Calculated properties

* BAs, sheet: GGA-PBE ionization energy 4.91 eV
* AlBN2 (space group P3m1), (11-20) surface, 8.6 Å film: PBEsol+D3(BJ) ionization energy 5.17 eV
* MoTe4Br, neutral tellurium vacancy (VTe) (site 1 of 4) in a sheet, 36-atom host supercell: LDA ionization energy 5.12 eV
* BiSbSeTe2 (space group No. 160), freestanding sheet, 3L: HSE06@PBE (remark: doubtful) ionization energy 5.02 eV